First-principles data

According to GGA-PBEsol, iridium incorporated on the cobalt sublattice (Ir_Co) in NiCo [#187] (1 in 18) has a substitution energy of 0.23 eV. According to GFN1-xTB (tight binding), GaGe8Si3 [P1] (middle pair) has a calculated gap between filled and empty levels of 0.000 eV. At the HSE level, a neutral missing mercury atom (V_Hg) in ordered Cd0.5Hg0.5Te [#160] (28-atom cell) shows a largest spin moment on one atom of 0.166 μB. At the PET-OMAD-S (machine-learned potential) level, the (11-20) surface of NiAs-type VP [P63/mmc] (12.4 Å film) shows a surface energy of 2.15 J/m2.